DFT results

| Crystal | Symmetry | Functional | Result |
|---|---|---|---|
| L10 CoNi | P4/mmm, no. 123 | r2SCAN | magnetisation μ0M in r2SCAN 1.42 T |
| As2 Bi1 Mn4 | P63/mmc, no. 194 | r2SCAN | magnetisation μ0M in r2SCAN 0.00 T |
| Co5 Y1 | Imma, no. 74 | r2SCAN | magnetisation μ0M in r2SCAN 1.10 T; self-consistent anisotropy field in r2SCAN 7.1 T; self-consistent bound on the energy product in r2SCAN 243 kJ/m³; self-consistent magnetic hardness κ in r2SCAN 1.79 |
| corundum-type Cr2O3 | - | r2SCAN | magnetisation μ0M in r2SCAN 0.00 T |